crystal & space group & theory & computed smallest valence-to-conduction band gap at the same k-point [eV] \\
\hline
Cs2CaV4O12 & P4/mmm & PBE0 & 4.732 \\